compound  space group  method  remark  enthalpy of formation [eV atom⁻¹]
La2Y2LuP5  C2/m  DFT-HSE06  doubtful: it includes the strain energy of another functional's geometry  -1.77
TlAg2AsS4  I222, No. 23  PET-MAD-S 1.6 (machine-learned potential)  -  -0.26
Sn6PdBa2  P-3m1, No. 164  DFT-r2SCAN  -  -0.56
Zn2HfO4  C2/m  DFT-PBEsol  -  -2.29
NaCs3Te4  Immm, No. 71  r2SCAN+D3(BJ)  -  -0.98
BiInO4  Cmmm, No. 65  DFT-r2SCAN  -  -1.30
AlGaZnO4  Imma, No. 74  RPA@r2SCAN  doubtful: it includes the strain energy of another functional's geometry  -2.53
Pb2Sn2SeTe3  C2/m  optB86b-vdW  doubtful: it includes the strain energy of another functional's geometry  -0.39
CdZn3Mg4Te8  C2, No. 5  r2SCAN+D3(BJ)  doubtful: it includes the strain energy of another functional's geometry  -0.77
PtCaP  P63/mmc, No. 194  SevenNet-l3i5 (machine-learned potential)  -  -1.12
Zn3Co2Hf3  P-62m, No. 189  DFT-r2SCAN  -  -0.27
ZnAuHf4C2  P-6m2, No. 187  DFT-PBEsol  -  -0.66
BiLaO2Se  P21/m, No. 11  PBEsol+D3  doubtful: it includes the strain energy of another functional's geometry  -2.09
Cr2Tl4F2I5Cl  C2/m, No. 12  DFT-PBEsol  -  -0.98
Co3Rh2  I4/mmm, No. 139  WC  doubtful: it includes the strain energy of another functional's geometry  0.07
Al3NiPtRh  P4mm, No. 99  SevenNet-0 (machine-learned potential)  -  -0.92